Calculated properties

* β-Si3N4 (space group P63/m), Mn on Si's site, charge 0, spin 3/2, about Cs symmetry, nucleus: N with 2 Si at 1.72 Å and 1 Mn at 1.83 Å, 1.83 Å from the atom with the most spin: DFT-HSE06 isotropic ¹⁴N hyperfine coupling a -4.58 MHz, axial ¹⁴N hyperfine coupling b (A∥ = a + 2b) 2.02 MHz, quadrupole coupling eQVzz/h of ¹⁴N -2.76 MHz, field-gradient asymmetry η 0.62, net spin on the atom (in its Voronoi cell) -0.003 electrons, net s spin on the atom (in its PAW sphere) -0.005 electrons